monoclinic Tl2Te3 (C2/c), (100) facet, Te-terminated, with Tl beneath, from the bulk band edges by HSE06 => electron affinity 4.12 eV